Calculated properties

Q: What does r²SCAN+rVV10 give for Ti4 cluster adsorbed on the bare WC(0001) surface with W termination (lowest flat-lying form)?
A: The shortest Ti-Ti distance within the cluster is 2.62 Å, the shortest distance to a surface W atom is 2.55 Å, the net Bader charge on the cluster is 2.33 e, the net Hirshfeld spin moment on the cluster is 1.2 μB and the adhesion energy against the free cluster frozen in this shape (positive if bound) is 13.61 eV.

Q: What does PBEsol give for a 6-atom Ti cluster on bare tetragonal W2N(001), of the β-Mo2N type (lowest flat-lying form) (remark: the surface is metastable, as it has a lower form)?
A: The shortest Ti-Ti distance within the cluster is 2.67 Å, the shortest distance to a surface N atom is 1.93 Å, the net Bader charge on the cluster is 4.27 e, the net Hirshfeld spin moment on the cluster is 0.8 μB and the adhesion energy against the free cluster frozen in this shape (positive if bound) is 23.74 eV.